Calculated properties

1. Sc2O [I41/amd]: DFT (r2SCAN) λep 0.27, Σλ_ν/λ for the three lowest phonon branches (ν = 1–3) 24 %, critical temperature for superconductivity 0.00 K, superconducting Tc from anisotropic theory 0.00 K, phonon-enhanced Sommerfeld coefficient 3.3 mJ/(K² mol of formula units), N(EF) for both spins 0.37 per eV per atom
2. perovskite Sc3AlN: DFT (r2SCAN) λep 0.19, Σλ_ν/λ for the three lowest phonon branches (ν = 1–3) 13 %, critical temperature for superconductivity 0.00 K, superconducting Tc from anisotropic theory 0.00 K, phonon-enhanced Sommerfeld coefficient 6.9 mJ/(K² mol of formula units), N(EF) for both spins 0.49 per eV per atom
3. V7Si [I4/mmm]: DFT (r2SCAN) λep 1.27, Σλ_ν/λ for the three lowest phonon branches (ν = 1–3) 26 %, critical temperature for superconductivity 21 K, superconducting Tc from anisotropic theory 21 K, Tc^McMillan 20 K, critical temperature Tc estimated with the Allen–Dynes equation 22 K
4. SmCuPb [P63mc]: DFT (r2SCAN) λep 0.09, Σλ_ν/λ for the three lowest phonon branches (ν = 1–3) 21 %, superconducting critical temperature Tc in the absence of 4f moments 0.00 K, anisotropic-gap critical temperature with the 4f electrons treated as non-magnetic 0.00 K, phonon-enhanced Sommerfeld coefficient 1.0 mJ/(K² mol of formula units), N(EF) for both spins 0.13 per eV per atom
5. CrIr3 [Pm-3m]: DFT (PBEsol) spin-resolved e-ph coupling parameter λ (minority spin) 0.24, minority-spin transport electron-phonon coupling constant 0.25
6. Sc5Ge3S [P63/mcm]: DFT (r2SCAN) λep 0.25, Σλ_ν/λ for the three lowest phonon branches (ν = 1–3) 8 %, critical temperature for superconductivity 0.00 K, superconducting Tc from anisotropic theory 0.00 K, phonon-enhanced Sommerfeld coefficient 16 mJ/(K² mol of formula units), N(EF) for both spins 0.60 per eV per atom
7. PrNiGa2 [Cmmm]: DFT (r2SCAN) λep 0.64, Σλ_ν/λ for the three lowest phonon branches (ν = 1–3) 37 %, superconducting critical temperature Tc in the absence of 4f moments 2.4 K, anisotropic-gap critical temperature with the 4f electrons treated as non-magnetic 3.1 K, McMillan superconducting critical temperature in the absence of 4f moments 2.7 K, Allen-Dynes superconducting critical temperature in the absence of 4f moments 2.8 K
8. Er3Cu4Si4 [Immm]: DFT (r2SCAN) λep 0.18, Σλ_ν/λ for the three lowest phonon branches (ν = 1–3) 15 %, superconducting critical temperature Tc in the absence of 4f moments 0.00 K, anisotropic-gap critical temperature with the 4f electrons treated as non-magnetic 0.00 K, phonon-enhanced Sommerfeld coefficient 6.3 mJ/(K² mol of formula units), N(EF) for both spins 0.21 per eV per atom
9. Ni3PdSi4 [P21/m]: DFT (r2SCAN) λep 0.29, Σλ_ν/λ for the three lowest phonon branches (ν = 1–3) 18 %, critical temperature for superconductivity 0.00 K, superconducting Tc from anisotropic theory 0.00 K, phonon-enhanced Sommerfeld coefficient 6.4 mJ/(K² mol of formula units), N(EF) for both spins 0.27 per eV per atom
10. Rh5InAl4 [P4/mmm]: DFT (r2SCAN) λep 0.17, Σλ_ν/λ for the three lowest phonon branches (ν = 1–3) 36 %, critical temperature for superconductivity 0.00 K, superconducting Tc from anisotropic theory 0.00 K, phonon-enhanced Sommerfeld coefficient 7.4 mJ/(K² mol of formula units), N(EF) for both spins 0.27 per eV per atom
11. Y4Rh7Sn6 [Im-3m]: DFT (r2SCAN) λep 0.34, Σλ_ν/λ for the three lowest phonon branches (ν = 1–3) 8 %, critical temperature for superconductivity 0.00 K, superconducting Tc from anisotropic theory 0.00 K, phonon-enhanced Sommerfeld coefficient 29 mJ/(K² mol of formula units), N(EF) for both spins 0.53 per eV per atom
12. Fe6CoGe [P4/mmm]: DFT (PBEsol) spin-resolved e-ph coupling parameter λ (minority spin) 0.59, minority-spin transport electron-phonon coupling constant 0.61
13. YbCdPb [P-62m]: DFT (r2SCAN) λep 0.24, Σλ_ν/λ for the three lowest phonon branches (ν = 1–3) 35 %, critical temperature for superconductivity 0.00 K, superconducting Tc from anisotropic theory 0.00 K, phonon-enhanced Sommerfeld coefficient 3.3 mJ/(K² mol of formula units), N(EF) for both spins 0.37 per eV per atom
14. Hf6RhSb2 [P-62m]: PBEsol + spin-orbit coupling λep 0.37, Σλ_ν/λ for the three lowest phonon branches (ν = 1–3) 27 %, critical temperature for superconductivity 0.11 K, superconducting Tc from anisotropic theory 0.12 K, Tc^McMillan 0.12 K, critical temperature Tc estimated with the Allen–Dynes equation 0.12 K
15. Zr2NiP2 [P63/mmc]: DFT (r2SCAN) λep 0.15, Σλ_ν/λ for the three lowest phonon branches (ν = 1–3) 20 %, critical temperature for superconductivity 0.00 K, superconducting Tc from anisotropic theory 0.00 K, phonon-enhanced Sommerfeld coefficient 2.0 mJ/(K² mol of formula units), N(EF) for both spins 0.15 per eV per atom
16. Sc3Ge7 [Cmmm]: DFT (r2SCAN) λep 0.52, Σλ_ν/λ for the three lowest phonon branches (ν = 1–3) 16 %, critical temperature for superconductivity 1.4 K, superconducting Tc from anisotropic theory 1.5 K, Tc^McMillan 1.6 K, critical temperature Tc estimated with the Allen–Dynes equation 1.6 K